compound	space group	system	method	remark	net magnetic moment [μB per atom]
MnWSb2	P-3m1, trigonal	pressurized to 1.5 GPa	PBEsol	doubtful: it relaxed to a cell whose proportions differ from the given one's by over 8%	0.00
CsCl-type TiCu	-	-	r2SCAN+rVV10	-	0.47
YBaCuFeO5	P4mm, tetragonal	[001] axis strained uniaxially by -1.5%	LDA	-	0.43
LiMnRhO4	Imma, orthorhombic	[100] axis strained uniaxially by -2%	r2SCAN	-	0.43
VSe2	P-3m1, trigonal	-	LDA (VWN)	doubtful	0.00
BaNiF4	Cmc21, orthorhombic	[100] axis strained uniaxially by +0.75%	LAK	-	0.33
SrFeO2	P4/mmm, tetragonal	ferromagnetic configuration	HSE06	-	0.96
Ru2FeSi	Fm-3m, cubic	-	WC	-	0.92
Cr2HfAlN4	P2/m, monoclinic	-	PBE	-	0.63
Mn3NiCu2Al6	P2/m	-	LDA	-	0.50
Bi2FeAlO6	P4/mmm, tetragonal	pressurized to 8 GPa	PBE	doubtful	0.24
Co2PtNi5	P4/mmm, tetragonal	-	revPBE	-	0.91
Co3Cu2	P-3m1, trigonal	+3.6% [0001] uniaxial strain, lateral dimensions fixed	PBEsol	-	0.94
Rb5Mn3O6	I-42d, tetragonal	-	r2SCAN	-	1.00
FePt2Cu	Pmmm, orthorhombic	-	PBE	-	0.00
TaTiCo6Al4	Pmm2, orthorhombic	-1.5% (001) biaxial strain	PBE	-	0.25